| crystal | space group | case | functional | result |
|---|---|---|---|---|
| rhombohedral ZrNCl | R3̄m | two-dimensional crystal, 2 ML | DFT-r2SCAN | E_vac − E_VBM 6.9 eV |
| GaS | R3m | sheet, 2 layers | r2SCAN+D3(BJ) | electron affinity (EA) 3.8 eV |
| CuCo4AlSe8 | F-43m | - | SevenNet-l3i5 (machine-learned potential) | modulus of rigidity (Hill average) 26.90 GPa; VRH Young's modulus 72.91 GPa; C11 111.7 GPa; C12 69.99 GPa; C44 31.90 GPa |
| orthorhombic ZrRuNiSi₂ | F222 | - | DFT-r2SCAN | average volume per atom 14 Å³ per atom |